Computed values

With DFT (r2SCAN), we obtain for monoclinic PbSrBa2S4 (P2/m) (cell parameters taken from Ba2SrCaS4) a bulk elastic modulus of 57 GPa.
Calculations on orthorhombic Ru3FeCa2Si2P2 (Iba2) with PET-OMat-S (machine-learned potential) yield a bulk elastic modulus of 112 GPa.
Calculations on Ir3Ge (Pm-3m) (on the lattice of Ni3Ge) with rVV10 yield a bulk elastic modulus of 782 GPa.
Calculations on monoclinic Zn2Si2P3Sb (C2) (cell parameters taken from Zn2Si2As3Sb) with DFT (PBEsol) yield a bulk elastic modulus of 49 GPa.
Calculations on tetragonal AgCu2 (I4/mmm) with DFT (PBEsol) yield a bulk elastic modulus of 145 GPa.
With DFT (PBEsol), we obtain for cubic GaRu2Fe (Fm-3m) (external pressure of 6 GPa) a bulk elastic modulus of 272 GPa.
With DFT (PBEsol), we obtain for tetragonal Ga5PdRu4 (P4/mmm) a bulk elastic modulus of 211 GPa.
Calculations on trigonal Ni7Co2 (P-31m) with PET-OMat-S (machine-learned potential) yield a bulk elastic modulus of 192 GPa.